formula  symmetry  system  theory  remark  result
LaRu2Sb2  Cmme, no. 67  -  r2SCAN-L  -  density of states within about 0.4 eV of the Fermi level 0.647 states/eV per atom
TiNbMo5  Fmm2  Cr substituting for Mo (site 4 of 5), 5% Cr  PBEsol  -  density of states within about 0.4 eV of the Fermi level 0.828 states/eV per atom
Co2AlGe  P4/mmm, no. 123  neutral Al-on-Co antisite, 32-atom host supercell  HSEsol  -  density of states within about 0.4 eV of the Fermi level 0.278 states/eV per atom
Pt5S5Se3Te2  P3m1  -  r2SCAN+D3(BJ)  -  density of states within about 0.4 eV of the Fermi level 0.252 states/eV per atom
Ni8CuAu2  C2/m, no. 12  -  optPBE-vdW  -  density of states within about 0.4 eV of the Fermi level 1.432 states/eV per atom; spin polarisation near the Fermi level -51.17 %; largest spin moment on one atom 0.608 μB
Zr2Cr3Si  P63/mmc, no. 194  neutral Si vacancy defect, 36-atom host supercell  r²SCAN  -  density of states within about 0.4 eV of the Fermi level 0.963 states/eV per atom
Co4PdSe8  I-4m2, no. 119  -  LDA  -  density of states within about 0.4 eV of the Fermi level 0.660 states/eV per atom
Ni8Pd2Al5Ga  I4/mmm  -  PBEsol  -  density of states within about 0.4 eV of the Fermi level 0.417 states/eV per atom; energy of mixing from Ni4PdAl3 and Ni4PdGa3 in the P4/mmm structure -6.784 meV/atom
TiNb5Mo6  Immm  neutral Nb vacancy (site 3 of 3), 24-atom cell  r2SCAN+SOC  -  density of states within about 0.4 eV of the Fermi level 0.934 states/eV per atom
Y2Co4GaGe3  C222  Sn substituting for Ge (4-fold site), 1 in 9  r²SCAN  -  density of states within about 0.4 eV of the Fermi level 0.737 states/eV per atom
SrIrZnO5  C2/c, no. 15  neutral Sr-on-Zn antisite, 32-atom host supercell  r2SCAN+D3(BJ)  -  density of states within about 0.4 eV of the Fermi level 0.204 states/eV per atom; spin polarisation near the Fermi level 28.49 %; net spin moment of the cell 11.9 μB; largest spin moment on one atom 1.241 μB
Mg2MnIr5B2  P4/mbm, no. 127  -  r²SCAN  not the ground state  density of states within about 0.4 eV of the Fermi level 0.349 states/eV per atom; spin polarisation near the Fermi level 26.70 %; largest spin moment on one atom 3.333 μB
Fe4Al3B2  P4/mmm, no. 123  -  r2SCAN+rVV10  -  density of states within about 0.4 eV of the Fermi level 0.416 states/eV per atom
Ti3Al3Si2C4  P-3m1, no. 164  neutral Al-on-Ti antisite (6-fold site), 48-atom host supercell  v2-sregTM  doubtful: the cells may differ in a second way, such as a distortion that only some of them made, so their differences needn't come from the stated change  density of states within about 0.4 eV of the Fermi level 0.243 states/eV per atom
CoAlSi  F-43m, no. 216  neutral Si vacancy defect, 24-atom host supercell  r²SCAN  -  density of states within about 0.4 eV of the Fermi level 0.598 states/eV per atom
Pt7Cu  Fm-3m, no. 225  Pb incorporated on the Pt sublattice (next to 2 Cu and 10 Pt), x_Pb = 1.79%  PBEsol  -  density of states within about 0.4 eV of the Fermi level 1.108 states/eV per atom
IrCo6Ni5  Cmmm  neutral Co vacancy (next to 4 Co, 1 Ir and 7 Ni), 36-atom cell  PBEsol  -  density of states within about 0.4 eV of the Fermi level 1.234 states/eV per atom; spin polarisation near the Fermi level -47.33 %; net spin moment of the cell 39.27 μB; largest spin moment on one atom 1.765 μB
Ge6Si5C  Pm  P substituting for Ge (site 2 of 6), 1 in 12  r²SCAN  -  density of states within about 0.4 eV of the Fermi level 0.127 states/eV per atom
KMo6S8  R-3  -  LDA  -  density of states within about 0.4 eV of the Fermi level 0.588 states/eV per atom
Mg4Au3Cu  R-3m, no. 166  Pd incorporated on the Au sublattice (14-fold site), 1-in-12 replacement  HSE06  -  density of states within about 0.4 eV of the Fermi level 0.237 states/eV per atom
YSc2Pt9  P4/mmm, no. 123  neutral Sc vacancy defect, 24-atom host supercell  TM  -  density of states within about 0.4 eV of the Fermi level 0.772 states/eV per atom
Zr12NiSi11  Imm2, no. 44  -  PBEsol  -  density of states within about 0.4 eV of the Fermi level 0.445 states/eV per atom
Zr6C5O  C2/m, no. 12  neutral Zr vacancy defect (site 1 of 2), 36-atom host supercell  LDA  -  density of states within about 0.4 eV of the Fermi level 0.229 states/eV per atom
HfMoN  P3m1, no. 156  P incorporated on the N sublattice, 1-in-9 replacement  PBEsol  -  density of states within about 0.4 eV of the Fermi level 0.436 states/eV per atom
Sb3Te2  R-3m, no. 166  -  LDA  -  density of states within about 0.4 eV of the Fermi level 0.521 states/eV per atom
ordered Zr0.2Ti0.8Se2  P-3m1, no. 164  neutral Ti vacancy defect (site 1 of 2), 45-atom host supercell  HSE06+D3(BJ)  -  density of states within about 0.4 eV of the Fermi level 0.210 states/eV per atom
W5Mo2  R-3m, no. 166  -  r2SCAN+SOC  -  density of states within about 0.4 eV of the Fermi level 0.459 states/eV per atom
A15 W3Si  -  -  v2-sregTM  -  density of states within about 0.4 eV of the Fermi level 0.434 states/eV per atom
Pd7Au6Sn3  P4/mmm, no. 123  neutral Sn vacancy defect (next to 12 Pd), 32-atom host supercell  HSE06  -  density of states within about 0.4 eV of the Fermi level 0.277 states/eV per atom
Nb4W3  P1, no. 1  -  PBEsol  doubtful: it relaxed to a cell whose proportions differ from the given one's by over 8%  density of states within about 0.4 eV of the Fermi level 0.790 states/eV per atom
Nb14VSn  P4/mmm, no. 123  Mo incorporated on the Nb sublattice (site 3 of 5), 1-in-28 replacement  SCAN+rVV10  -  density of states within about 0.4 eV of the Fermi level 1.072 states/eV per atom
MoRh6Sn  P4/mmm  -  HSE06  -  density of states within about 0.4 eV of the Fermi level 0.431 states/eV per atom